Calculated properties

1. Cu (Fm-3m), Al_Cu–Ti_Cu defect pair, 108-atom host supercell: DFT-r2SCAN Al–Ti separation in the most stable configuration found 3.55 Å